V4CrFe (space group P4/mmm) by GGA-PBEsol → lowest ω_opt(Γ) (< 0 if imaginary) 117.4 cm⁻¹